Computed values

We ran r2SCAN+rVV10 on Ag substituting for Cd (next to 3 S and 1 Te) in Cd2Zn4S3Te3 in P3m1 (1 in 8) (remark: doubtful) and found that its net μ_spin per cell is 0.466 Bohr magnetons and its maximum spin magnetic moment on a single atom is 0.072 Bohr magnetons. We ran GW (G0W0 from PBEsol) on a neutral Se-on-Te antisite (site 1 of 2) in Ge4SeTe3 in Cm (24-atom cell) and found that its calculated width of the largest electronic gap close to EF is 0.405 eV and its calculated highest occupied to lowest unoccupied eigenvalue gap is 0.405 eV. We ran HISS+SOC on a (110) film of SrLaAgIn (about 8 Å thick, with Ga for the outermost In) and found that its density of states within about 0.2 eV of the Fermi energy is 0.579 states/eV per atom. When Sn2PtS4Se2 in Cm is calculated with rev-vdW-DF2, the calculated band gap is 1.10 eV. When Ta3VPt8Ni4 in I222 is calculated with r2SCAN+rVV10 (remark: doubtful: it includes the strain energy of another functional's geometry), the energy relative to the composition-weighted average of TaPt2Ni and VPt2Ni in their I-4m2 forms is 1.157 meV per atom. We ran HSE06 hybrid DFT on the point defect Pt_Ga^{0} in Ga1 Pt4 Sn1 in P4/mmm, tetragonal (24-atom supercell, referenced to the pure elements) (remark: doubtful: it includes the strain energy of another functional's geometry) and found that its formation enthalpy is 3.31 eV. When the (110) surface of RbLiZnO2 in C2/m (12.7 Å film) is calculated with r2SCAN meta-GGA, the IP is 3.45 eV. When Ga substituting for Si in Ba2SiS4 in P21/m (1 in 4) is calculated with HSE06 hybrid DFT (remark: doubtful: a hybrid seldom loses a moment, so this one has probably kept a false state from its start), the calculated width of the largest electronic gap close to EF is 3.578 eV, the calculated highest occupied to lowest unoccupied eigenvalue gap is 0.000 eV, the net μ_spin per cell is 0.000 Bohr magnetons and the maximum spin magnetic moment on a single atom is 0.000 Bohr magnetons. When the (100) facet of Ag1 Ge1 Ni1 Sr1 in P4/nmm, tetragonal (7.9 Å thick film) is calculated with DFT-LDA, the E_vac − EF is 2.69 eV. We ran r2SCAN meta-GGA on the point defect Pd_Al (next to 8 Al and 4 Rh) in Al5 Rh2 in P63/mmc, hexagonal (1 in every 20 substituted) and found that its substitution energy is 0.19 eV. When the (100) surface of Ag7Cu2 in P-1 (19.2 Å film) is calculated with HISS, the calculated band gap is 0.00 eV. When C3 Hf1 Nb1 W1 in P3m1, trigonal is calculated with r2SCAN meta-GGA, the density of states within about 0.4 eV of the Fermi energy is 0.330 states/eV per atom. We ran r2SCAN meta-GGA on the point defect V_Se^{0} (site 2 of 2) in Se3 Te1 Zn4 in Amm2, orthorhombic (supercell of 32 atoms) and found that its avg. 1NN radial relaxation around the defect (+ outward, − inward) is -0.065 Å and its maximum host-atom displacement is 0.714 Å. We ran r2SCAN meta-GGA on the (111) surface of CoPt3 in Pm-3m (8.8 Å film) and found that its calculated band gap is 0.00 eV. When the point defect Pb_Te^{0} (site 2 of 3) in Pb7 S1 Te6 in P-1, triclinic (28-atom supercell, referenced to the pure elements) is calculated with HSE06 hybrid DFT (remark: doubtful: it includes the strain energy of another functional's geometry), the formation enthalpy is 2.52 eV. When a neutral Hf-on-Cu antisite (site 2 of 2) in Hf2Cu3Ga in Fmmm (36-atom cell, from the pure elements) is calculated with N12 (remark: doubtful: it includes the strain energy of another functional's geometry), the formation enthalpy is 0.36 eV. When the (110) facet of Ge2 Si3 in C2/c, monoclinic (9.4 Å slab, dangling bonds saturated with H) is calculated with PET-MAD-S 1.6 (machine-learned potential), the surface formation energy with respect to the bulk and H2 molecules is 0.411 J m⁻². When the point defect Al_La^{0} in Al3 La2 Pd4 Si1 in P-4m2, tetragonal (supercell of 30 atoms) is calculated with r2SCAN meta-GGA, the avg. 1NN radial relaxation around the defect (+ outward, − inward) is -0.022 Å and the maximum host-atom displacement is 0.140 Å. When V3S2 in I4/mmm is calculated with r2SCAN+D3(BJ), the mean atomic volume is 14.3 Å³ per atom. We ran SOGGA11 on CoNiAl5 in Cm and found that its density of states within about 0.4 eV of the Fermi energy is 0.500 states/eV per atom, its spin polarization near EF is -7.73 % and its maximum spin magnetic moment on a single atom is 0.465 Bohr magnetons. We ran HSE06 hybrid DFT on the (100) facet of As1 Sc1 Y1 in P4/nmm, tetragonal (8.1 Å thick film) and found that its density of states within about 0.2 eV of the Fermi energy is 0.676 states/eV per atom. We ran OFR2 on the point defect Li_Pd (next to 4 Ag and 8 Pd) in Ag1 Hf1 Pd6 in P4/mmm, tetragonal (1 in every 24 substituted) and found that its substitution energy is -0.54 eV. When the (100) facet of Al1 Ba1 In1 Pd2 in P4/nmm, tetragonal (6.8 Å thick film) is calculated with WC, the density of states within about 0.2 eV of the Fermi energy is 0.548 states/eV per atom. When Ga substituting for Cu (site 2 of 3) in η2-AlCu in C2/m (20% Ga) is calculated with r2SCAN meta-GGA, the length of lattice vector a is 11.96 Å, the b-axis lattice constant is 4.061 Å, the c is 7.174 Å, the mean dopant-site bond length (CN = 11) is 2.682 Å and the relative variation of the volume per atom is 5.508 %.